DFT results

[PBE0-D3(BJ)//ωB97X-D3(BJ)] gas-phase dissociative electron attachment e⁻ + pyrrolidine → NC4H8⁻ + H (remark: not checked against measurements): thermodynamic threshold energy at 0 K = 3.25 eV
[PBE0-D3(BJ)//ωB97X-D3(BJ)] gas-phase dissociative electron attachment e⁻ + Ir(acac)(C2H4) → Ir(C2H4)⁻ + acac, acac: acetylacetonato (remark: not checked against measurements; a ground state's spin is unsure): thermodynamic threshold energy at 0 K = 3.05 eV